We ran HSE06 on r²SCAN geometries on a Zn atom (bonded to 4 O; 3.85 Å from the defect) at interstitial H (charge -1; as H on metal; nearest metals In at 1.8 Å, Ga at 2.4 Å, Zn at 2.6 Å, Zn at 2.7 Å and Ga at 3.3 Å) in amorphous mixed oxide of indium, gallium and zinc in the atomic proportions 1:1:4 (remark: such values missed their lab check; a learned potential made the glass; usually not the lowest form at this charge) and found that its ⁶⁷Zn C_Q is -21.3 MHz.